Simulation summary

PBEsol (partly with r2SCAN force constants) + T-matrix and Boltzmann transport predicts that Zr on In's site in wurtzite InN (space group P63mc) (charge +1, no free-carrier scattering, 1e20 defects/cm³) (remark: the same calculation in r2SCAN missed its lab check on dopants that give free carriers; the defect's scattering is probably a little low; the host's gap nearly or wholly closes in this functional) has an average phonon-defect scattering rate at 0.5 THz due to force-constant changes only of 0.0065 ns⁻¹, an average phonon-defect scattering rate at 1 THz due to force-constant changes only of 0.10 ns⁻¹, an average phonon-defect scattering rate at 1.5 THz due to force-constant changes only of 0.49 ns⁻¹, an average phonon-defect scattering rate at 2 THz due to force-constant changes only of 1.5 ns⁻¹, an average phonon-defect scattering rate at 3 THz due to force-constant changes only of 8.0 ns⁻¹ and an average phonon-defect scattering rate at 4 THz due to force-constant changes only of 21 ns⁻¹. r2SCAN + T-matrix and Boltzmann transport predicts that an Alᵢ center in alpha-Ga₂O₃ (space group #167) ([defect] = 1×10²⁰ cm⁻³, q = +3, ignoring scattering from mobile carriers) (remark: this method missed its lab check on dopants that give free carriers; the defect's scattering is probably a little low) has an average phonon-defect scattering rate at 1.5 THz due to force-constant changes only of 9.8 ns⁻¹, an average phonon-defect scattering rate at 2 THz due to force-constant changes only of 35 ns⁻¹, an average phonon-defect scattering rate at 3 THz due to force-constant changes only of 260 ns⁻¹, an average phonon-defect scattering rate at 4 THz due to force-constant changes only of 190 ns⁻¹, an average phonon-defect scattering rate at 6 THz due to force-constant changes only of 160 ns⁻¹ and an average phonon-defect scattering rate at 8 THz due to force-constant changes only of 230 ns⁻¹. r2SCAN + T-matrix and Boltzmann transport gives a C_{In} center in cubic InP (space group #216) (charge state -1, off-center C, free-carrier scattering neglected, defect concentration 1×10²⁰ cm⁻³) (remark: this method missed its lab check on dopants that give free carriers; the defect's scattering is probably a little low; rough, as its electronic state depends on the k-points) an average phonon-defect scattering rate at 0.5 THz due to force-constant changes only of 0.083 ns⁻¹, an average phonon-defect scattering rate at 1 THz due to force-constant changes only of 2.8 ns⁻¹, an average phonon-defect scattering rate at 1.5 THz due to force-constant changes only of 49 ns⁻¹, an average phonon-defect scattering rate at 2 THz due to force-constant changes only of 78 ns⁻¹ and an average phonon-defect scattering rate at 3 THz due to force-constant changes only of 120 ns⁻¹. HSE06 (partly with r2SCAN force constants) + T-matrix and Boltzmann transport predicts that an I_{Si} center in diamond cubic Si (space group #227) (q = +2, 1 unpaired spin, defect density 1e20 cm⁻³, without phonon-carrier scattering) (remark: the same calculation in r2SCAN missed its lab check on dopants that give free carriers; leaves out scattering by the defect's spin or reorientation; from a small supercell, whose images affect the defect strongly) has an average phonon-defect scattering rate at 1 THz due to force-constant changes only of 0.49 ns⁻¹, an average phonon-defect scattering rate at 1.5 THz due to force-constant changes only of 2.9 ns⁻¹, an average phonon-defect scattering rate at 2 THz due to force-constant changes only of 12 ns⁻¹, an average phonon-defect scattering rate at 3 THz due to force-constant changes only of 250 ns⁻¹, an average phonon-defect scattering rate at 4 THz due to force-constant changes only of 150 ns⁻¹ and an average phonon-defect scattering rate at 6 THz due to force-constant changes only of 120 ns⁻¹. HSE06 (partly with r2SCAN force constants) + T-matrix and Boltzmann transport predicts that Mg on Zr's site in monoclinic ZrO2 (space group P21/c) (charge -2, no free-carrier scattering, 1e20 defects/cm³) (remark: the same calculation in r2SCAN missed its lab check on dopants that give free carriers; the defect's scattering is probably a little low; the host's anharmonic force constants fit less well than usual) has an average phonon-defect scattering rate at 6 THz due to force-constant changes only of 100 ns⁻¹.